With ωB97M-V/C-PCM//B3LYP-D4, we obtain for the aqueous cleavage of the Si-C bond of Si(OH)3-CH2SiH3 (a cluster model of SiC or SiCO) by OH⁻ (3 further explicit waters, etchant at 1 mol/L, associative path) (remark: this method missed its lab check) an overall free-energy barrier ΔG‡ (25 °C, largest climb from the reactants or any earlier minimum) of 88.7 kJ mol⁻¹ and a lg(k/s⁻¹) per bond from Eyring theory at 25 °C and c(etchant) = 1 mol/L of -2.8.